Calculated properties

| Compound | Symmetry | Theory | Remark | Result |
|---|---|---|---|---|
| Mg6Ag10Ga | P-31m, no. 162 | r²SCAN | - | ρ × λ (worst axis) 12.2 ×10⁻¹⁶ Ω m² |
| Y2Ru3PtSi4 | P-4m2 | r²SCAN | - | total DOS at the Fermi energy calculated with SOC 0.35 per eV per atom; binding energy per atom relative to free atoms (SOC included) 6.05 eV/atom |
| AcZnPuO6 | P312, no. 149 | r²SCAN+U | - | main component Vzz of the EFG tensor at O 4.39 ×10²¹ V/m²; oxygen electric field gradient (EFG) asymmetry parameter 0.65; absolute value of the nuclear quadrupole coupling constant of oxygen 2.72 MHz; frequency of the uppermost O NQR line 0.762 MHz |
| YPd4ZnAl2 | R-3m | r²SCAN | - | 3p orbital population per Al atom (occupied states) 2.3; occupied Al 3p band centre relative to EF -3.26 eV |
| CuNi2(PO4)2 | P2_1/c, no. 14 | r²SCAN+U | - | elastic constant C11 170 GPa; elastic constant C12 70.8 GPa; elastic constant C13 48.0 GPa; elastic constant C22 190 GPa; elastic constant C23 64.6 GPa; elastic constant C33 233 GPa |
| Rh7Ir3 | C2/m, no. 12 | r²SCAN | - | average Bader volume of Rh 13.3 Å3; average Bader volume of Ir 15.1 Å3 |
| C10H10BrF6N2P | P2_1/c, no. 14 | r²SCAN+rVV10 | - | avg. Bader charge (C) 0.20 e; avg. Bader charge (H) 0.12 e; avg. Bader charge (P) 3.99 e; avg. Bader charge (N) -1.27 e; avg. Bader charge (Br) 0.29 e; avg. Bader charge (F) -0.83 e |
| Pd9CuAl2 | P4/mmm, no. 123 | r²SCAN | - | average Bader volume of Pd 16.4 Å3; average Bader volume of Cu 11.4 Å3; average Bader volume of Al 7.0 Å3 |
| CuPd2Se2 | Ibam, no. 72 | r²SCAN | - | shortest Cu–Cu distance 2.45 Å; Cu–Se nearest-neighbor distance 2.49 Å; Pd–Se nearest-neighbor distance 2.51 Å |
| neodymium dioxymonocyanamide (Nd2O2(CN2)) | P-3m1, no. 164 | r²SCAN | 4f levels left out | calculated derivative of the smallest direct gap with respect to ln V -1.58 eV; modulus of hydrostatic compression 117 GPa |
| ErZnGa | P6_3mc, no. 186 | r²SCAN | - | elastic constant C11 178 GPa; elastic constant C12 52.1 GPa; elastic constant C13 43.7 GPa; elastic constant C33 136 GPa; elastic constant C44 81.4 GPa |
| C4H12N4O7Zn | P-1, no. 2 | r²SCAN+rVV10 | - | N–H nearest-neighbor distance 1.02 Å; C–H nearest-neighbor distance 1.09 Å; O–N nearest-neighbor distance 1.23 Å; C–O nearest-neighbor distance 1.42 Å; Zn–N nearest-neighbor distance 2.00 Å |
| CoMnP2O7 | P1, no. 1 | r²SCAN+U | - | elastic constant C24 0.7 GPa; elastic constant C25 8.9 GPa; elastic constant C26 20.2 GPa; elastic constant C34 17.7 GPa; elastic constant C35 20.4 GPa; elastic constant C36 7.8 GPa |
| Ca2CuIrO6 | P-1, no. 2 | r²SCAN | - | elastic constant C45 -12.5 GPa; elastic constant C46 8.6 GPa; elastic constant C56 4.3 GPa |
| MnPd6Ga5 | Cmmm, no. 65 | r²SCAN | - | 4p orbital population per Ga atom (occupied states) 2.2; occupied Ga 4p band centre relative to EF -4.16 eV |
| cubic CaMn7O12 | - | r²SCAN+U | - | average Bader volume of Ca 11.2 Å3; average Bader volume of Mn 7.9 Å3; average Bader volume of O 11.3 Å3 |
| MnBC5O5Cl2 | Fdd2, no. 43 | r²SCAN | - | electronic band gap at the r2SCAN level without SOC 4.01 eV |
| Nb3MoRu2 | Cmmm | r²SCAN | - | absolute value of the nuclear quadrupole coupling constant of ruthenium 47.4 MHz; frequency of the uppermost Ru NQR line 14.2 MHz |
| Cs3ZnMn2Cl9 | R3m, no. 160 | r²SCAN+U+rVV10 | - | convex hull distance ΔE_hull 8 meV/atom; ρ 3.69 g/cc |
| CoTa3(PO4)6 | P1, no. 1 | r²SCAN+U | - | 3d orbital population per Co atom (occupied states) 6.7; VBM-referenced center of mass of the occupied Co 3d partial DOS -4.60 eV; 5d orbital population per Ta atom (occupied states) 2.3; VBM-referenced center of mass of the occupied Ta 5d partial DOS -4.78 eV; 3p orbital population per P atom (occupied states) 1.0; VBM-referenced center of mass of the occupied P 3p partial DOS -5.25 eV |
| ScZr2Ni4Ge4 | Immm, no. 71 | r²SCAN | - | PDOS(EF) of scandium 3d orbitals per eV per atom of Sc 0.85; PDOS(EF) of zirconium 4d orbitals per eV per atom of Zr 0.50; PDOS(EF) of nickel 3d orbitals per eV per atom of Ni 0.74; PDOS(EF) of germanium 4s orbitals per eV per atom of Ge 0.012; PDOS(EF) of germanium 4p orbitals per eV per atom of Ge 0.26 |
| NaPbSI | R3m, no. 160 | r²SCAN shifted to the HSE06 gap + spin-orbit coupling | - | zero-frequency electronic refractive index 2.53; ε_inf 6.38; refractive index n (λ = 589 nm) 2.83; long-wavelength refractive-index anisotropy 0.065; birefringence Δn at 589 nm 0.143; absorption threshold for vertical transitions at α = 1 μm⁻¹ 2.38 eV |
| Zr2Zn3Al | P6_3/mmc, no. 194 | r²SCAN | - | calculated VBM–CBM gap 0.00 eV |
| BiInSe3 | R3m, no. 160 | r²SCAN+rVV10 | - | conduction-band effective mass parallel to the ab plane 0.27 mₑ; c-axis electron effective mass 0.37 mₑ |